[transition-state theory on r2SCAN+rVV10] methylated amorphous SiO2 as a model for SiOCH, with 2.8 Si–CH3 nm⁻² and 1.4 OH nm⁻², reaction O-H* + SiH3Me → O-SiH2Me* + H2 (SiH3Me = methylsilane), A = 1.45 nm², P = 10 Pa (remark: not checked against measurements; one patch of a glass that a learned potential made; the slab may have a lower form): base-10 logarithm of the Arrhenius A factor for release of the gaseous product from the surface, in s⁻¹, at 250 °C = 12.2, 250 °C desorption rate constant of the gaseous product, as log10(k/s⁻¹) = 12.7